Calculated properties

## Y2GeSiO7 (Cm), -0.5% biaxial strain in the (010) plane
DFT-PBE results
cell volume per atom: 13.8 Å^3/atom

## zirconium(IV) iodide (P-43m)
mBJ results
remark: doubtful
CBM effective mass: 2.17 m_0